According to GGA-PBE, a 2D sheet of Cl4MgMn has a mean distance to the closest neighbouring atom of 2.529 angstrom, a z_max − z_min of the atomic positions of 2.772 angstrom, an a-axis length of 3.684 angstrom, a b-axis lattice constant of 6.378 angstrom and an avg. NN distance at the Mn site (6 neighbors) of 2.546 angstrom.

At the GGA-PBEsol level, orthorhombic CN2Nb2Ti (Imm2) (+2.25% uniaxial deformation along [001], cell otherwise fixed) shows a mean distance to the closest neighbouring atom of 2.151 angstrom, a smallest first-neighbour distance of niobium of 2.170 angstrom and a first-shell Nb bond distance (max.) of 2.250 angstrom.

At the GGA-PBEsol level, hexagonal PtSb (P63/mmc) (in the NiSb lattice) shows a mean distance to the closest neighbouring atom of 2.565 angstrom and an avg. NN distance at the Pt site (8 neighbors) of 2.578 angstrom.

According to PBE+D3(BJ), hexagonal MoS2Se2Ta (P-6m2) ((0001)-plane biaxial strain: +3%, cell clamped out of plane) has a mean distance to the closest neighbouring atom of 2.524 angstrom, a smallest first-neighbour distance of molybdenum of 2.461 angstrom and a first-shell Mo bond distance (max.) of 2.461 angstrom.